compound & space group & system & lab value & theory & remark & result \\
\hline
ordered Mg$_{0.5}$Hg$_{0.5}$PbAs$_{2}$ & I$\bar{4}$ & - & - & MACE-MPA-0 (machine-learned potential) & - & elastic stiffness c44 11.59 GPa; Poisson's ratio ν$_{H}$ in the Hill approximation 0.402; v$_{L}$ (polycrystal) 2.952 km/s; transverse acoustic velocity v$_{T}$ in polycrystalline form 1.197 km/s; Debye temperature Θ$_{D}$ from the average sound velocity 129.3 K \\
ordered Hf$_{0.5}$Zr$_{0.5}$Cr$_{2}$ & P$\bar{3}$m1 & - & - & MACE-MPA-0 (machine-learned potential) & - & elastic stiffness c44 35.18 GPa; Poisson's ratio ν$_{H}$ in the Hill approximation 0.390; v$_{L}$ (polycrystal) 5.322 km/s; transverse acoustic velocity v$_{T}$ in polycrystalline form 2.262 km/s; Debye temperature Θ$_{D}$ from the average sound velocity 307.4 K \\
Ba$_{2}$CoLiN & P4/mmm & - & - & PET-OMat-S (machine-learned potential) & - & elastic stiffness c44 16.06 GPa; Poisson's ratio ν$_{H}$ in the Hill approximation 0.332; v$_{L}$ (polycrystal) 3.881 km/s; transverse acoustic velocity v$_{T}$ in polycrystalline form 1.945 km/s; Debye temperature Θ$_{D}$ from the average sound velocity 222.9 K \\
CuMo$_{7}$ & I4/mmm & - & - & PET-OMat-S (machine-learned potential) & - & elastic stiffness c44 83.31 GPa; Poisson's ratio ν$_{H}$ in the Hill approximation 0.337; v$_{L}$ (polycrystal) 5.759 km/s; transverse acoustic velocity v$_{T}$ in polycrystalline form 2.856 km/s; Debye temperature Θ$_{D}$ from the average sound velocity 383.5 K \\
ordered Cd$_{0.25}$Zn$_{0.75}$Se & P$\bar{4}$m2 & - & - & PET-OMat-S (machine-learned potential) & - & elastic stiffness c44 32.14 GPa; Poisson's ratio ν$_{H}$ in the Hill approximation 0.304; v$_{L}$ (polycrystal) 4.042 km/s; transverse acoustic velocity v$_{T}$ in polycrystalline form 2.144 km/s; Debye temperature Θ$_{D}$ from the average sound velocity 243.7 K \\
CaNb2In4 & I4/mmm & - & - & PET-OMat-S (machine-learned potential) & - & elastic stiffness c44 40.40 GPa; Poisson's ratio ν$_{H}$ in the Hill approximation 0.264; v$_{L}$ (polycrystal) 4.331 km/s; transverse acoustic velocity v$_{T}$ in polycrystalline form 2.452 km/s; Debye temperature Θ$_{D}$ from the average sound velocity 286.9 K \\
Co$_{4}$PtTi & F$\bar{4}$3m & - & - & GGA-PBEsol & - & elastic stiffness c44 93.56 GPa; largest atomic spin magnetic moment 1.476 μB; Poisson's ratio ν$_{H}$ in the Hill approximation 0.328; v$_{L}$ (polycrystal) 5.593 km/s; transverse acoustic velocity v$_{T}$ in polycrystalline form 2.832 km/s; Debye temperature Θ$_{D}$ from the average sound velocity 413.8 K \\
C$_{6}$CrGe$_{3}$Ta$_{2}$ & P3m1 & - & - & MACE-MPA-0 (machine-learned potential) & - & elastic stiffness c44 48.43 GPa; Poisson's ratio ν$_{H}$ in the Hill approximation 0.321; v$_{L}$ (polycrystal) 5.652 km/s; transverse acoustic velocity v$_{T}$ in polycrystalline form 2.900 km/s; Debye temperature Θ$_{D}$ from the average sound velocity 415.3 K \\
Ni$_{5}$Os$_{4}$ & I4/mmm & - & - & PET-OMat-S (machine-learned potential) & - & elastic stiffness c44 163.1 GPa; Poisson's ratio ν$_{H}$ in the Hill approximation 0.302; v$_{L}$ (polycrystal) 5.235 km/s; transverse acoustic velocity v$_{T}$ in polycrystalline form 2.787 km/s; Debye temperature Θ$_{D}$ from the average sound velocity 399.3 K \\
RuPt6Ag3 & P3m1 & - & - & MACE-MPA-0 (machine-learned potential) & - & elastic stiffness c44 21.82 GPa; Poisson's ratio ν$_{H}$ in the Hill approximation 0.381; v$_{L}$ (polycrystal) 3.843 km/s; transverse acoustic velocity v$_{T}$ in polycrystalline form 1.688 km/s; Debye temperature Θ$_{D}$ from the average sound velocity 224.9 K \\
manganese distannide & I4/mmm & - & MnSn2 (tetragonal, I4/mcm): ordered moment 2.3 μB (for Mn, neutron diffraction) & HSE & not the ground state; doubtful: it relaxed to a cell whose proportions differ from the given one's by over 8% & elastic stiffness c44 -32.61 GPa; largest atomic spin magnetic moment 4.481 μB \\
Al$_{3}$Cu$_{2}$Ni & P4/mmm & - & - & SevenNet-0 (machine-learned potential) & doubtful: it relaxed to a cell whose proportions differ from the given one's by over 8% & elastic stiffness c44 23.51 GPa; Poisson's ratio ν$_{H}$ in the Hill approximation 0.405; v$_{L}$ (polycrystal) 5.294 km/s; transverse acoustic velocity v$_{T}$ in polycrystalline form 2.118 km/s; Debye temperature Θ$_{D}$ from the average sound velocity 303.6 K \\
Co$_{4}$MoTi$_{5}$ & P4/mmm & - & - & EAM (force field) & - & elastic stiffness c44 86.41 GPa; Poisson's ratio ν$_{H}$ in the Hill approximation 0.350; v$_{L}$ (polycrystal) 5.496 km/s; transverse acoustic velocity v$_{T}$ in polycrystalline form 2.642 km/s; Debye temperature Θ$_{D}$ from the average sound velocity 360.7 K \\
FeMn$_{2}$MoO$_{6}$ & R3 & - & - & MACE-MPA-0 (machine-learned potential) & - & elastic stiffness c44 29.31 GPa; Poisson's ratio ν$_{H}$ in the Hill approximation 0.364; v$_{L}$ (polycrystal) 5.538 km/s; transverse acoustic velocity v$_{T}$ in polycrystalline form 2.563 km/s; Debye temperature Θ$_{D}$ from the average sound velocity 374.8 K \\
InPd$_{2}$Y$_{2}$ & P4/mbm & - & - & CHGNet 0.3.0 (machine-learned potential) & - & elastic stiffness c44 12.79 GPa; Poisson's ratio ν$_{H}$ in the Hill approximation 0.426; v$_{L}$ (polycrystal) 3.380 km/s; transverse acoustic velocity v$_{T}$ in polycrystalline form 1.210 km/s; Debye temperature Θ$_{D}$ from the average sound velocity 144.9 K \\
N$_{5}$Nb$_{2}$Ta$_{2}$Ti & P$\bar{6}$m2 & - & - & PET-OMat-S (machine-learned potential) & - & elastic stiffness c44 177.3 GPa; Poisson's ratio ν$_{H}$ in the Hill approximation 0.228; v$_{L}$ (polycrystal) 7.555 km/s; transverse acoustic velocity v$_{T}$ in polycrystalline form 4.485 km/s; Debye temperature Θ$_{D}$ from the average sound velocity 668.9 K \\
In$_{6}$S$_{2}$Se$_{3}$ & R$\bar{3}$m & - & - & PET-OMat-S (machine-learned potential) & - & elastic stiffness c44 17.32 GPa; Poisson's ratio ν$_{H}$ in the Hill approximation 0.306; v$_{L}$ (polycrystal) 3.153 km/s; transverse acoustic velocity v$_{T}$ in polycrystalline form 1.668 km/s; Debye temperature Θ$_{D}$ from the average sound velocity 186.3 K \\
IrRuSc$_{4}$ & I422 & at 4 gigapascals & - & PET-OMat-S (machine-learned potential) & - & elastic stiffness c44 16.48 GPa; Poisson's ratio ν$_{H}$ in the Hill approximation 0.381; v$_{L}$ (polycrystal) 4.724 km/s; transverse acoustic velocity v$_{T}$ in polycrystalline form 2.074 km/s; Debye temperature Θ$_{D}$ from the average sound velocity 259.5 K \\
Cl$_{6}$MgSn & P312 & - & - & PET-MAD-S 1.6 (machine-learned potential) & - & elastic stiffness c44 23.35 GPa; Poisson's ratio ν$_{H}$ in the Hill approximation 0.250; v$_{L}$ (polycrystal) 4.634 km/s; transverse acoustic velocity v$_{T}$ in polycrystalline form 2.676 km/s; Debye temperature Θ$_{D}$ from the average sound velocity 309.9 K \\
Ba$_{2}$Br$_{6}$Sr & P$\bar{6}$2m & - & - & SevenNet-l3i5 (machine-learned potential) & - & elastic stiffness c44 13.58 GPa; Poisson's ratio ν$_{H}$ in the Hill approximation 0.334; v$_{L}$ (polycrystal) 3.095 km/s; transverse acoustic velocity v$_{T}$ in polycrystalline form 1.546 km/s; Debye temperature Θ$_{D}$ from the average sound velocity 159.9 K \\
ordered Hf$_{0.2}$Ti$_{0.8}$W & P4/mmm & - & - & SevenNet-0 (machine-learned potential) & - & elastic stiffness c44 43.20 GPa; Poisson's ratio ν$_{H}$ in the Hill approximation 0.410; v$_{L}$ (polycrystal) 4.448 km/s; transverse acoustic velocity v$_{T}$ in polycrystalline form 1.738 km/s; Debye temperature Θ$_{D}$ from the average sound velocity 230.8 K \\
Mo$_{4}$Nb$_{3}$Ru$_{2}$ & P$\bar{3}$m1 & - & - & MACE-MPA-0 (machine-learned potential) & - & elastic stiffness c44 84.31 GPa; Poisson's ratio ν$_{H}$ in the Hill approximation 0.372; v$_{L}$ (polycrystal) 6.165 km/s; transverse acoustic velocity v$_{T}$ in polycrystalline form 2.779 km/s; Debye temperature Θ$_{D}$ from the average sound velocity 369.4 K \\
ordered NbW$_{0.2}$Mo$_{0.8}$ & P4/mmm & - & - & PET-OMat-S (machine-learned potential) & - & elastic stiffness c44 39.93 GPa; Poisson's ratio ν$_{H}$ in the Hill approximation 0.380; v$_{L}$ (polycrystal) 5.352 km/s; transverse acoustic velocity v$_{T}$ in polycrystalline form 2.357 km/s; Debye temperature Θ$_{D}$ from the average sound velocity 308.3 K \\
Hf5NbCo4 & P4/mmm & - & - & PET-OMat-S (machine-learned potential) & - & elastic stiffness c44 58.04 GPa; Poisson's ratio ν$_{H}$ in the Hill approximation 0.347; v$_{L}$ (polycrystal) 4.160 km/s; transverse acoustic velocity v$_{T}$ in polycrystalline form 2.011 km/s; Debye temperature Θ$_{D}$ from the average sound velocity 263.8 K \\